the reaction CCHCHCO* + O* → CCCHCO* + OH* on W(110) by r²SCAN+rVV10//rev-vdW-DF2 (remark: the same calculation in rev-vdW-DF2 missed its lab check; the barrier may be too low, as DFT didn't follow the whole path) -> ΔE‡ from the separately adsorbed reactants 2.29 eV
the reaction cyclo[CH2CHCHCHCH2CHCHCH]* + O* → cyclo[CCHCH2CHCHCHCH2CH]* + OH* on Rh(111) by r²SCAN+rVV10//rev-vdW-DF2 (remark: the same calculation in rev-vdW-DF2 missed its lab check; the slab's lower magnetic state isn't used) -> ΔE‡ from the separately adsorbed reactants 1.61 eV
*CCHCHCHCCC + *O → *CCCHCHCCC + *OH on Mo(110) by optB88-vdW//rev-vdW-DF2 (remark: the same calculation in rev-vdW-DF2 missed its lab check; the barrier may be far too high, as the path may not begin at the reactant's lowest pose) -> ΔE‡ from the separately adsorbed reactants 1.93 eV
the reaction TiCpCl3* + AlH(CH3)2* → TiCpCl2* + AlH(CH3)2Cl* on Al-terminated Al3Ti(110) by r²SCAN+rVV10//rev-vdW-DF2 (remark: the same calculation in rev-vdW-DF2 missed its lab check; may include the slab's own magnetism) -> ΔE‡ from the separately adsorbed reactants 0.13 eV
reaction Ir(acac)2* + O* → Ir(acac)* + CH3C(O)2CHC(CH3)O* on Ir(211), acac: acetylacetonate by rev-vdW-DF2 (remark: this method missed its lab check; the barrier may be far too high, as the path may not begin at the reactant's lowest pose) -> ΔE‡ from the separately adsorbed reactants 2.25 eV
*CH2CCHCH + *O → *CHCHCCH + *OH on Ru(10-15) by r²SCAN+rVV10//rev-vdW-DF2 (remark: the same calculation in rev-vdW-DF2 missed its lab check) -> ΔE‡ from the separately adsorbed reactants 1.46 eV
the reaction H2O* + I* → HI* + OH* on Al/Rh-terminated RhAl(110) by RPBE//rev-vdW-DF2 -> ΔE‡ from the separately adsorbed reactants 1.37 eV
surface step Ti(CH3)Br3* + H* → TiBr3* + CH4* on γ-TiAl(110) terminated by Al by rev-vdW-DF2 (remark: this method missed its lab check; a much lower path may exist) -> ΔE‡ from the separately adsorbed reactants 1.48 eV
H2O_ads + O_ads → 2 OH_ads on the (111) surface of platinum by RPBE//rev-vdW-DF2 (remark: the top lies below the separated reactants or products) -> ΔE‡ from the separately adsorbed reactants 0.40 eV
reaction TaI5* + H* → TaI4* + HI* on Si-terminated TaSi2(10-12) by RPBE//rev-vdW-DF2 (remark: the barrier may be far too high, as the path may not begin at the reactant's lowest pose; only an estimate, as no saddle converged) -> ΔE‡ from the separately adsorbed reactants 2.32 eV